First-principles data

crystal & case & theory & remark & stable charge with the Fermi level at the VBM of Si [e] & stable charge with the Fermi level at the CBM of Si [e] \\
\hline
near-interface H interstitial in SiO$_2$/Si(111) & host a-SiO$_2$, depth from interface 1: 0.1 Å, bonded neighbors: 2 Si at q = +1, 1 Si at q = -1 & TASK & one site in one model; shallow levels aren't counted; its rebonding leaves an atom further out short of a bond & 1 & -1 \\